Calculated properties

vacuum-separated Hf0.5Zr0.5O2 (101) slab containing 6 cation planes and constructed from the non-centrosymmetric orthorhombic structure (space group Pca2_1), polar axis c, Hf and Zr in alternate planes, bare; PBEsol on r2SCAN+rVV10 geometries (remark: not checked against measurements; includes the effect of the field from its faces' net charge); slab energy in excess of the bulk crystal divided by the total area of both surfaces 1.797 J/m²; relative energy with the bulk monoclinic (P21/c) phase set to zero 743.1 meV per cation
vacuum-separated HfO2 (101) slab containing 6 cation planes and constructed from the non-centrosymmetric orthorhombic structure (space group Pca2_1), polar axis c, bare; r2SCAN on r2SCAN+rVV10 geometries (remark: not checked against measurements; includes the effect of the field from its faces' net charge; it may have no barrier to the lower form; only metastable); slab energy in excess of the bulk crystal divided by the total area of both surfaces 2.083 J/m²; relative energy with the bulk monoclinic (P21/c) phase set to zero 850.5 meV per cation
free-standing ZrO2 slab (parent phase: tetragonal P42/nmc, orientation: (101), cation layers: 2), indexed on a 3.6 × 3.6 × 5.2 Å cell, in-plane lattice relaxed, with areas as cut, bare; HSE06 on r2SCAN+rVV10 geometries (remark: not checked against measurements; the film left that phase as it relaxed, and what it became depends on the search); slab energy in excess of the bulk crystal divided by the total area of both surfaces 0.744 J/m²; relative energy with the bulk monoclinic (P21/c) phase set to zero 623.0 meV per cation; unsigned vacuum potential jump ΔV_vac between opposite faces 0.00 eV